Calculated properties

Mo (Im-3m), ordered alloy with Se on 1 of 16 Mo sites, neutral Mo15Se cell of symmetry Pm-3m, in tension along [100], other stresses relaxed / DFT (PBEsol) / true tensile stress (at 1% tensile strain): 3.01 GPa / true tensile stress (at 2.5% tensile strain): 7.21 GPa / true tensile stress (at 5% tensile strain): 13.5 GPa / true tensile stress (at 7.5% tensile strain): 18.7 GPa / true tensile stress (at 10% tensile strain): 22.6 GPa / true tensile stress (at 12.5% tensile strain): 24.3 GPa
α-cristobalite SiO2(101) with 4.9 single silanols per nm², reaction O-Si(SiCl3)Cl2* + N2H4 → O-Si(SiCl3)Cl(NHNH2)* + HCl (co-reactant's ligand exchange; following O-H* + Si2Cl6 → O-Si(SiCl3)Cl2* + HCl; the grafted Si is bonded to one O of the surface; SiCl3 = trichlorosilyl), 1.63 nm² cell / r2SCAN+rVV10 / zero-point correction to the adsorption energy before reaction: 0.12 eV / zero-point correction to the reaction energy (from the separated reactants to the separated products): -0.09 eV
H-passivated Si(110), reaction GeH3SiH3(g) + H* → GeH3* + SiH4(g) (exchange with a surface group; the molecule's Ge atom gives one of its own H atoms to the leaving group, and takes the surface's) at a surface Si atom, computational cell spanning 1.25 nm^2 / rev-vdW-DF2//r2SCAN+rVV10 (remark: not checked against measurements; the saddle covers only part of the step) / activation barrier (from the adsorbed state): 1.36 eV / transition-state energy (relative to the separated reactants): 1.10 eV / reverse barrier (from the adsorbed products): 1.51 eV / overall barrier (largest rise from any state to a later one, desorption included): 1.36 eV
otherwise clean GaN(11-20), reaction N2H4(g) + C2H5* → N2H3* + C2H6(g) (exchange with a surface group; the molecule's H atom bonds to the surface group's C atom, and the rest of the molecule stays on the surface) at a surface Ga atom, a neighbouring N bears H, 1.14 nm² cell / transition-state theory on rev-vdW-DF2//r2SCAN+rVV10 (remark: not checked against measurements) / log10 of the rate constant of crossing the barrier in s⁻¹ (from the adsorbed state, 700 °C): 5.5 / log10 of the rate constant of crossing the barrier in s⁻¹ (from the adsorbed state, 900 °C): 6.8 / log10 of the rate constant of crossing the barrier in s⁻¹ (from the adsorbed state, 1100 °C): 7.8
fluorinated monoclinic HfO2(001), with 7.6 bridging F per nm², then modified (O replaced by 2 F: 5.7 per nm²), recoil ejection of HfF from the surface, kick along the outward normal to the group HfF as a whole, which has 2 Hf-O and 5 Hf-F bonds to the surface and whose Hf lies 1.61 Å below the highest atom, 1.06 nm² cell at 0 K, one trajectory after a recoil of 7.658 eV, the departing fragment being the kicked atoms with any ligands that hung on them, less any that have broken away / r2SCAN molecular dynamics (remark: may be off, as the trajectory didn't conserve energy well) / force pulling the departing fragment back (at 20.04 fs): 3.39 eV/Å / force pulling the departing fragment back (at 41.04 fs): 3.14 eV/Å / force pulling the departing fragment back (at 65.04 fs): 2.50 eV/Å / force pulling the departing fragment back (at 98.04 fs): 2.76 eV/Å / force pulling the departing fragment back (at 137.04 fs): 1.00 eV/Å / force pulling the departing fragment back (at 188.04 fs): 1.33 eV/Å
bare Pt(111) substrate, ordered monolayer of the amine C6H7N (R-NH2 → RNH2*, R = phenyl), packing density 4.28 molecules/nm², 2 per supercell / optB88-vdW on rev-vdW-DF2 geometries (remark: this kind of calculation missed its lab check; such changes were mostly too negative; noisy by about 0.05 eV; not every molecule is bonded to the surface) / change in work function on coating: -2.01 eV
YAG (yttrium aluminum garnet), Cr(Y) center / r2SCAN meta-GGA / unpaired electrons (charge +2): 1 / unpaired electrons (charge +1): 2 / unpaired electrons (charge 0): 3 / unpaired electrons (charge -1): 4 / local moment on the Cr atom (charge +2, in its PAW sphere): 1.48 μB / local moment on the Cr atom (charge +1, in its PAW sphere): 2.06 μB
gaseous PCl2(SMe), name: dichloro(methanethiolato)phosphine / G0W0@ωB97X-D3(BJ)//ωB97X-D3(BJ) (remark: not checked against measurements) / binding energy of occupied level 10 (counted from the highest, with levels of like energy grouped): 21.8 eV / binding energy of occupied level 11 (counted from the highest, with levels of like energy grouped): 24.8 eV / binding energy of occupied level 12 (counted from the highest, with levels of like energy grouped): 25.3 eV / binding energy of occupied level 13 (counted from the highest, with levels of like energy grouped): 26.8 eV
Ti impurity in a Σ7 [1̄11](321) symmetric tilt boundary of FCC Ir, substitutional (Ir replaced), solute loading 1.21 atoms per nm² / LAK + Landauer transport (remark: the same calculation in r2SCAN missed its lab check on pure metals' clean boundaries; the solute hardly binds there; the solute's site lies off the boundary plane; may not be converged) / specific resistance added to the clean boundary's: 0.037 fΩ m² / specific resistance: 0.853 fΩ m² / mean electron reflection probability: 62.7 % / Landauer conductance per area: 0.7350 ×10¹⁵ S/m²
θ-aluminium oxide (C2/m), F(O)-N(O) complex, net charge +1, electron spin 1/2, host O sites with 3 bonds to Al averaging 1.83 Å and 3 averaging 1.79 Å, symmetry close to C1 / PBEsol on HSE06 geometries / net spin on all the Al atoms: 0.01 electrons / net spin on all the F atoms: 0.00 electrons / net spin on all the N atoms: 0.78 electrons / net spin on all the O atoms: 0.21 electrons
amorphous In-Ga-Zn oxide (In:Ga:Zn = 5:1:6), O atom (neighbours Zn at 2.03 Å (which has 5 O), In at 2.06 Å (5 O), In at 2.14 Å (5 O), In at 2.34 Å (6 O)), defect-free, quenched sample 5, 1 eV broadening, energy scale calibrated to ZnO's measured peak / r2SCAN with half a core hole (remark: not checked against measurements; a learned potential made the glass) / peak cross-section of the O K-edge absorption (1st of 2 peaks): 1.14 Mb / peak cross-section of the O K-edge absorption (2nd of 2 peaks): 1.00 Mb
2H-tungsten disulphide, Nb(W)-Hᵢ complex, 2H polytype, at the measured lattice, charge 0, atom: Nb with 1 H at 1.90 Å and 6 S at 2.43 to 2.47 Å, part of the defect / r2SCAN meta-GGA / Bader charge of Nb (ground state): 1.65 e
amorphous Ga-Zn oxide (Ga:Zn = 1:1), Ga atom (neighbours O at 1.89, 1.96, 2.10, 2.17 and 2.27 Å; H at 1.63 Å; nearest metal Ga at 2.97 Å; 1.63 Å from the defect) at interstitial H (charge -1; as H on metal; nearest metals Ga at 1.6 Å, Zn at 2.2 Å, Ga at 2.5 Å, Zn at 2.9 Å and Zn at 3.0 Å) / LAK on r2SCAN geometries (remark: such values missed their lab check; a learned potential made the glass; usually not the lowest form at this charge; the sign means little, as η is near 1) / quadrupole coupling C_Q of ⁷¹Ga: 34.0 MHz / field-gradient asymmetry η: 0.97
trigonal yttrium oxyfluoride, Se(O) center / DD-RSH-CAM (remark: a further charge may be stable; the carriers may be the host's own; a charge may not be stable) / lowest stable charge: -4 e
amorphous In-Ga-O with In:Ga = 2:1, In atom (with a share of the trapped electrons; neighbours O at 2.07, 2.17, 2.21 and 2.59 Å; nearest metal In at 2.76 Å; 4.67 Å from the defect) at interstitial H (charge -1; as a hydroxyl; nearest metals Ga at 2.5 Å, In at 2.5 Å, In at 2.9 Å, In at 2.9 Å and Ga at 2.9 Å) / HSE06 on r2SCAN geometries (remark: such values missed their lab check, which had only other elements; a learned potential made the glass; metals trap two of the electrons, and in HSE06 such forms are almost never as stable as charge +1; includes a lasting rearrangement of the glass) / quadrupole coupling C_Q of ¹¹⁵In: -392 MHz / field-gradient asymmetry η: 0.59
C_i defect near the interface of nitrided SiO₂ on the (112̄0) face of 4H-SiC, 0.9 Å into 4H-SiC from interface 2, bonded to 1 C + 2 Si at charge +2 and to 4 Si at charge -2 / HSE06 hybrid DFT (remark: one site in one model; a metastable level; the defect moves or rebonds away from this site; not converged with the cell's size; this method missed its lab check; includes rebonding) / vertical level above valence band of 4H-SiC (charge 0 to -1): 3.61 eV / relaxation energy after the vertical transition (charge 0 to -1): 1.10 eV / vertical level above valence band of 4H-SiC (charge -1 to 0): 0.68 eV / relaxation energy after the vertical transition (charge -1 to 0): 1.84 eV / mass-weighted displacement ΔQ between the charge states (0/-1): 7.9 amu^½ Å
Os adatom on single-layer 1T-HfS₂ / transition-state theory on HSE06//r2SCAN+rVV10 (remark: the same calculation in r2SCAN+rVV10 missed its lab check on barriers; assumes that the spin changes freely along the path; the prefactor is assumed, and may be tenfold off) / rate per path of hopping in the easiest direction (25 °C): 0.0056 s⁻¹ / rate per path of hopping in the easiest direction (100 °C): 7.4 s⁻¹ / rate per path of hopping in the easiest direction (250 °C): 29000 s⁻¹ / rate per path of hopping in the easiest direction (400 °C): 3e+06 s⁻¹
monoclinic As₂Se₃ (arsenic(III) selenide) (C2/m), Auᵢ center / HSE06 hybrid DFT (remark: a lower state may be missing; a charge may not be stable; this method missed its lab check) / highest stable charge: 3 e
polar Pca2₁ Hf₀.₂₅Zr₀.₇₅O₂ containing La on 6.25% of cation sites together with compensating O-site vacancies on 1.56% of O sites, mechanically free, single SQS configuration Zr₂₃Hf₇La₂O₆₃, uniform polarization flip, spacer layers turn polar and polar layers turn into spacers / r2SCAN+rVV10 / volume per cation site (at the transition state): 34.44 Å³ / calculated band gap (at the transition state): 4.09 eV
amorphous multicomponent oxide with In, Ga and Zn cations in a mole ratio of 1:4:1, O atom (neighbours Ga at 1.79 Å (which has 4 O), Ga at 1.88 Å (5 O), Ga at 2.21 Å (5 O); 3.57 Å from the defect) at an O vacancy (charge +2; the missing O was bonded to 1 In, 2 Ga and 1 Zn; nearest metals In at 2.4 Å, Ga at 2.5 Å, Zn at 2.7 Å, Ga at 2.8 Å and Zn at 3.2 Å) / r2SCAN with half a core hole (remark: such values missed their lab check; a learned potential made the glass; includes a lasting rearrangement of the glass) / shift of the onset of the O K-edge absorption (relative to the same atom without the defect): -0.25 eV / shift of the centroid of the O K-edge absorption (relative to the same atom without the defect): -0.07 eV
monoclinic ordered Ga₀.₁₂₅Al₀.₈₇₅N (Cm), Ce(Ga) center, ordered phase of the alloy / r2SCAN with HSE06 band edges (remark: not checked against measurements) / zero phonon line (hole capture at charge 0): 2.92 eV / relaxation energy (hole capture at charge 0): 0.54 eV / mean phonon energy (hole capture at charge 0): 85 meV / lower bound on the Huang Rhys factor (hole capture at charge 0): 6.4 / classical barrier to nonradiative capture (hole capture at charge 0): 2.58 eV / emission width at 300 K (hole capture at charge 0): 0.53 eV
pristine anatase TiO₂(101), O atom (bonded to C, and to Ti of the surface; accepting an H bond from O) of intact adsorbed hexafluoroacetylacetone (enol), adsorption density 0.86 nm⁻² / HSE06 ΔSCF on r2SCAN+rVV10 geometries (remark: not checked against measurements; at best metastable, as a reacted form is lower) / core-level O 1s binding-energy shift (relative to O bonded to C in gaseous Hhfac): -2.01 eV
cubic TaN (tantalum mononitride) (Fm3̄m), unsupported 0.44-nm-thick nanosheet with (100) faces, made, 2 atomic layers thick, [011] transport direction, T = 300 K / PBEsol + non-self-consistent spin-orbit coupling on rescaled r2SCAN geometries (remark: not checked against measurements) / ballistic conductance per width (Fermi level shifted by -0.2 eV): 9.08 G₀/nm / ballistic conductance per width (Fermi level shifted by -0.1 eV): 9.56 G₀/nm / ballistic conductance per width (Fermi level shifted by +0.1 eV): 10.4 G₀/nm / ballistic conductance per width (Fermi level shifted by +0.2 eV): 10.4 G₀/nm
single-layer SiS with the SnS-type structure, in a form with the cell's two metals shifted opposite ways, on the polar form's lattice / DFT (PBEsol) (remark: not checked against measurements; the gap closes away from the polar form, so it's sensitive to the k-mesh; the gap closes, so it's sensitive to the k-mesh) / energy relative to the polar form: 368.38 meV per 4-atom cell